a free-standing (100) slab of antipolar orthorhombic (Pbca) ZrO₂ with 6 cation layers (indexed on a 10.1 × 5.3 × 5.1 Å cell, with 2 HF taken up on each face per 27 Å² cell) was studied in one-shot HSE06 on r²SCAN+rVV10 orbitals and geometries (remark: this method missed its lab check; sensitive to the arrangement of H; the k-mesh can miss a band edge), where its mean bulk-based ionization potential (IP) of the top and bottom surfaces equals 8.79 eV.

Within r²SCAN+rVV10, a Pca2_1 HfO₂ (100) slab in vacuum (6 cation layers) (polar axis c, with 2 H2O taken up on each face per 25 Å² cell) (remark: not checked against measurements; sensitive to the arrangement of H; the k-mesh can miss a band edge) is found to have an average ionization potential of the two surfaces of 6.33 eV, an EA (average of both surfaces) of 1.25 eV and a theoretical band gap Eg (counting any surface states) of 5.09 eV.

Within r²SCAN+rVV10, a free-standing (001) film of 5 cation layers cut from polar orthorhombic (Pca21) Hf0.5Zr0.5O2 (polar axis c, Hf and Zr in alternate planes, bare, faces named by its polarization as cut) (remark: not checked against measurements; the film left that phase as it relaxed, and what it became depends on the search; the k-mesh can miss a band edge) is found to have an IP of the P+ surface of 7.37 eV, an ionization potential (IP) of the negative polar face of 7.32 eV, an EA of the positively polarized surface of 3.28 eV, an Eea (negatively polarised face) of 3.23 eV and a theoretical band gap Eg (counting any surface states) of 4.09 eV.